Calculated properties

| Formula | System | Theory | Remark | Shortest interfacial C–Co bond, adsorbate C to surface Co [Å] | Shortest interfacial C–Al bond, adsorbate C to surface Al [Å] | max. C-H bond length (adsorbate) [Å] |
|---|---|---|---|---|---|---|
| CH3 adsorption on CoAl(110) terminated by both Al and Co, bearing 7.7 preadsorbed CH3 per nm² | slab area 0.91 × 10⁻¹⁴ cm² per cell | rev-vdW-DF2 | the program warned about an electronic state | 2.08 | 2.45 | 1.11 |